First-principles data

Y4PdTe4 (P-43m) was studied in r²SCAN, for the best-conducting or the mean polarisation (remark: above a zero of ε1 at 2.11 eV that is too damped to count), where its lowest plasmon energy for the electric field along the most conductive direction or averaged over directions equals 15.72 eV.